First-principles data

Q: What does revPBE+D3(BJ) give for ordered GaAl0.5In0.5S3 in R3?
A: The energy of formation is -0.83 eV per atom.

Task: estimate the MACE-MPA-0 (machine-learned potential) result for CuSbTi in P63/mmc.
Answer: energy of formation -0.20 eV per atom

Q: What does PBE+D3(BJ) give for Hf4Se4Te3S in P3m1?
A: The energy of formation is -1.17 eV per atom.

Task: estimate the optB88-vdW result for CuPt-ordered GaAlAs2 in R3m (remark: doubtful: it includes the strain energy of another functional's geometry).
Answer: energy of formation -0.45 eV per atom

Task: estimate the PET-OMAD-S (machine-learned potential) result for HfMoSi in Pnma.
Answer: energy of formation -0.75 eV per atom

Q: What does WC give for Sc4AlN5 in C2/m (remark: doubtful: it includes the strain energy of another functional's geometry)?
A: The energy of formation is -1.89 eV per atom.

Q: What does MACE-MPA-0 (machine-learned potential) give for Ni3AuIn2 in I4mm?
A: The energy of formation is -0.04 eV per atom.

Task: estimate the SevenNet-l3i5+D3(BJ) (machine-learned potential) result for chalcopyrite AGS in I-42d.
Answer: energy of formation -0.58 eV per atom
Measurements on it find a formation enthalpy of -302.8 kJ/mol, or -0.7846 eV/atom (298 K, EMF).

Task: estimate the PET-OMAD-S (machine-learned potential) result for ordered PdPtCd4Mg0.5Zn1.5 in Fmm2.
Answer: energy of formation -0.24 eV per atom

Q: What does LAK give for a two-dimensional structure of GaIn5Se6 (remark: doubtful: it includes the strain energy of another functional's geometry)?
A: The energy of formation is -0.67 eV per atom.

Task: estimate the PET-MAD-S 1.6 (machine-learned potential) result for ordered WSe0.25Te1.75 in Pm (remark: doubtful: it includes the strain energy of another functional's geometry).
Answer: energy of formation -0.13 eV per atom

Q: What does PET-OMat-S (machine-learned potential) give for PbSiCSn in Pmm2 (remark: doubtful: it includes the strain energy of another functional's geometry)?
A: The energy of formation is 0.41 eV per atom.

Q: What does PBEsol give for HfNb2WO8 in Pmmm?
A: The energy of formation is -2.64 eV per atom.

Q: What does PBE+D3(BJ) give for SrHfTe6 in Amm2?
A: The energy of formation is -0.65 eV per atom.

Task: estimate the PBEsol result for a two-dimensional structure of I2InTl (remark: doubtful: it includes the strain energy of another functional's geometry).
Answer: energy of formation -0.57 eV per atom

Q: What does PET-OMat-S (machine-learned potential) give for N6Nb2Ta3V in P-6?
A: The energy of formation is -1.07 eV per atom.

Q: What does optB86b-vdW give for Si2TaTi in R-3m (remark: doubtful: it includes the strain energy of another functional's geometry)?
A: The energy of formation is -0.27 eV per atom.

Task: estimate the rSCAN result for Ba3In2O6 in I4/mmm (remark: doubtful: it includes the strain energy of another functional's geometry).
Answer: energy of formation -2.45 eV per atom

Q: What does PBE give for Li2PbO3 in C2/c?
A: The energy of formation is -1.44 eV per atom.

Task: estimate the MACE-MPA-0 (machine-learned potential) result for ordered Zr0.5Ti0.5Se2 in P2/m (remark: doubtful: it includes the strain energy of another functional's geometry).
Answer: energy of formation -1.18 eV per atom

Q: What does PBE+D3(BJ) give for a sheet of HfZrN2Cl2 in C2/m (1 layer)?
A: The energy of formation is -1.92 eV per atom.

Q: What does SevenNet-0 (machine-learned potential) give for Ba3O9SnZr2 in Cmmm?
A: The energy of formation is -2.94 eV per atom.

Q: What does PBEsol give for ordered Sn0.25Ge0.25Si0.5O2 in P1?
A: The energy of formation is -2.20 eV per atom.

Q: What does SCAN give for Cd6SeTe5 in P31m (remark: doubtful: it includes the strain energy of another functional's geometry)?
A: The energy of formation is -0.50 eV per atom.